DFT results

[r²SCAN] triclinic Co₂PdSe₄ (space group P1̄), ordered, space group P1̄: electronic density of states near the Fermi level (within about 0.4 eV) = 0.592 states/eV per atom, configurational energy (C2/m ordering taken as zero) = 53.00 meV atom⁻¹
[WC] BaMn2PSb (space group I4mm), no spin: electronic density of states near the Fermi level (within about 0.4 eV) = 1.238 states/eV per atom
[r²SCAN] Y5ScSb6 (space group C2/m), -1.5% biaxial strain in the (001) plane: electronic density of states near the Fermi level (within about 0.4 eV) = 0.131 states/eV per atom, strain energy per atom = 4.550 meV atom⁻¹, average in-plane stress (σxx + σyy)/2 (tensile > 0) = -1.666 GPa
[HSE] tetragonal MnPd₈ (space group I4/mmm), AFM, alternating (101) planes: electronic density of states near the Fermi level (within about 0.4 eV) = 0.541 states/eV per atom, near-EF spin polarization = -51.07 %, maximum site-projected spin moment = 4.561 Bohr magnetons
[r²SCAN] Mo5Ni6Al (space group Immm): electronic density of states near the Fermi level (within about 0.4 eV) = 0.906 states/eV per atom, Voigt–Reuss–Hill shear modulus = 82.79 GPa, VRH-averaged elastic modulus E = 222.2 GPa, Poisson's ratio (Voigt–Reuss–Hill average) = 0.342, longitudinal sound velocity vl (polycrystalline) = 6.099 km/s, polycrystalline transverse sound velocity = 2.987 km/s
[GGA-PBEsol] rhombohedral InGaB₅Sb₇ (space group R3m): electronic density of states near the Fermi level (within about 0.4 eV) = 0.213 states/eV per atom
[r²SCAN] pyrite-type IrO₂: electronic density of states near the Fermi level (within about 0.4 eV) = 0.621 states/eV per atom
[HSE12] MnAg5Al (space group P4/mmm): electronic density of states near the Fermi level (within about 0.4 eV) = 0.257 states/eV per atom, maximum site-projected spin moment = 4.765 Bohr magnetons
[HISS] Ti6Nb3FeRu2 (space group Cmmm), -1.5% uniaxial strain along [100]: electronic density of states near the Fermi level (within about 0.4 eV) = 0.565 states/eV per atom
[HSE] orthorhombic RuPtNi₄Si₆ (space group Pmm2): electronic density of states near the Fermi level (within about 0.4 eV) = 0.160 states/eV per atom
[BEEF-vdW] rhombohedral Ag₉Al₅Si (space group R3): electronic density of states near the Fermi level (within about 0.4 eV) = 0.228 states/eV per atom
[GGA-PBEsol] cubic AuSnSb (space group P4̄3m) (remark: doubtful): electronic density of states near the Fermi level (within about 0.4 eV) = 0.336 states/eV per atom, configurational energy (F4̄3m ordering taken as zero) = 3.451 meV atom⁻¹
[HSE] orthorhombic FeCo₄Pt₆Ni (space group Pmm2) (remark: doubtful: the cell isn't fully relaxed): electronic density of states near the Fermi level (within about 0.4 eV) = 0.296 states/eV per atom, near-EF spin polarization = -31.59 %, maximum site-projected spin moment = 3.644 Bohr magnetons
[LDA] monoclinic NbW₂Mo₈ (space group C2/m), (010) in-plane biaxial strain of -2.4%: electronic density of states near the Fermi level (within about 0.4 eV) = 0.560 states/eV per atom
[PBEsol+SOC] monoclinic TiTaO₄ (space group P2/c): electronic density of states near the Fermi level (within about 0.4 eV) = 0.419 states/eV per atom, maximum site-projected spin moment = 0.768 Bohr magnetons, maximum absolute m_orb over all atomic sites = 0.021 Bohr magnetons
[r²SCAN] orthorhombic Ta₁₁Cr (space group Cmmm), (100) in-plane biaxial strain of +0.8%: electronic density of states near the Fermi level (within about 0.4 eV) = 1.200 states/eV per atom, strain energy per atom = 1.577 meV atom⁻¹, average in-plane stress (σxx + σyy)/2 (tensile > 0) = 1.818 GPa
[HSE] monoclinic Cu₃Ag₆In₂ (space group C2/m): electronic density of states near the Fermi level (within about 0.4 eV) = 0.246 states/eV per atom
[HSE] monoclinic Mn₆Fe₃Co₂Ni (space group Cm), (001) in-plane biaxial strain of +0.5%: electronic density of states near the Fermi level (within about 0.4 eV) = 0.750 states/eV per atom, strain energy per atom = 0.924 meV atom⁻¹, average in-plane stress (σxx + σyy)/2 (tensile > 0) = 2.884 GPa
[r²SCAN] rhombohedral Ge₇Si₄C₃ (space group R3m), (0001) in-plane biaxial strain of +2.4%: electronic density of states near the Fermi level (within about 0.4 eV) = 0.063 states/eV per atom, strain energy per atom = 13.08 meV atom⁻¹, average in-plane stress (σxx + σyy)/2 (tensile > 0) = 4.974 GPa
[r2SCAN-L] monoclinic GaAs₅ (space group Cc), at 4 GPa: electronic density of states near the Fermi level (within about 0.4 eV) = 0.311 states/eV per atom
[BEEF-vdW] trigonal Pb₄Zn₂Se₅Te (space group P3m1), in the Cd₄Zn₂Se₅Te lattice: electronic density of states near the Fermi level (within about 0.4 eV) = 0.165 states/eV per atom
[BEEF-vdW] orthorhombic Lu₆AsS₄ (space group Cmcm): electronic density of states near the Fermi level (within about 0.4 eV) = 0.498 states/eV per atom
[LDA] trigonal W₂MoSiC₄ (space group P3m1), P3m1 atomic arrangement with 10% mixed pairs: electronic density of states near the Fermi level (within about 0.4 eV) = 0.530 states/eV per atom
[BEEF-vdW] Ni2InSn3 (space group Pn-3m): electronic density of states near the Fermi level (within about 0.4 eV) = 0.351 states/eV per atom